Calculations on the band of the bend of OH bonded to Hf and Si (the higher in wavenumber of 2 such; one mode per cell) at the reacting site before the step (O)2HfCl2* + H2O → (O)2HfCl(OH)* + HCl (earlier: HfCl4 binds at O-H and loses Cl as HCl, then the grafted group loses Cl as HCl to another O-H) on amorphous SiO2 with 4.1 OH/nm² (1.5 nm² cell) with GGA-PBEsol (remark: such values missed their lab check in r2SCAN+rVV10; one small patch, and a learned potential made the glass) yield a harmonic normal-mode frequency of 970 cm^-1.